DFT results

At the r2SCAN meta-GGA level, P_C substitutional defect at a 90° Shockley partial with Si core in SiC [F-43m, #216] (Burgers vector 1/6⟨112⟩, line along ⟨110⟩, glide plane (111), core structure: glide set, with the double-period reconstruction, one defect per 12.3 Å of line) shows a P nearest-neighbour distance at the dislocation core (q = +1) of 2.18 Å, a Löwdin charge on P at the dislocation core in charge state +1 of -0.15 e, a core-centre distance of the minimum-energy site, charge +1 of 3.1 Å and a ΔV/V (Voronoi) of its most favorable site in the clean core (q = +1) of 11.9 %.